[PBEsol] CoPt4Zn [P4/mmm]: a-axis lattice constant = 2.736 Å, length of lattice vector c = 11.21 Å, volumetric mass density = 17.92 g/cm^3, ⟨dNN⟩ = 2.626 Å
[r2SCAN] In₂PtGeO₆ [No. 146], +2.4% [0001] uniaxial strain: a-axis lattice constant = 5.340 Å, length of lattice vector c = 14.56 Å, volumetric mass density = 8.222 g/cm^3, ⟨dNN⟩ = 2.004 Å, shortest Ge–neighbor distance in the first coordination shell = 1.907 Å, longest center-to-vertex distance in the Ge coordination polyhedron = 1.985 Å
[r2SCAN] Cu₂Si₂PBi₃ [No. 5]: avg. 1NN shell distance (Si site) = 2.261 Å
[PBEsol] RuMnSi₂ [No. 4]: volume per atom = 12 Å³/atom
[PBEsol] CoCuLuP₂ [No. 119], in the unit cell of LaCuCoP₂: ⟨dNN⟩ = 2.471 Å, mean distance between the lutetium site and the 16 closest atoms = 3.095 Å
[MS-B86bl] AlNi [C2/m], -3% biaxial strain in the (001) plane: calculated Eg = 0.0 eV [experimental value: unstrained AlNi (CsCl structure, Pm-3m): band gap 0 eV (metallic, no gap)]
[PBEsol] CuLaF₄ [No. 123] (remark: doubtful): hole effective mass (harmonic mean over directions) = 8.849 m_e
[HSEsol] C₁₂H₈N₂O₄ [No. 2]: effective mass of electrons = 0.94 m_e
[HSE06] AgScCs₂H₆ [No. 225]: volumetric mass density = 4.213 g/cm^3, ⟨dNN⟩ = 2.291 Å, a-axis lattice constant = 8.748 Å, avg. 1NN shell distance (H site) = 2.058 Å
[HSE06] Ni2CuAl5 [Imm2]: volume per atom = 13 Å³/atom
[r2SCAN] CuCaAlSe3 [Cm]: effective mass of electrons = 0.23 m_e
[PET-MAD-S 1.6 (machine-learned potential)] rutile WO₂: G_Hill = 152.4 GPa, Hill-averaged Young's modulus = 386.0 GPa, second-order elastic constant C11 = 420.8 GPa, second-order elastic constant C12 = 325.0 GPa, second-order elastic constant C13 = 126.9 GPa, second-order elastic constant C33 = 493.7 GPa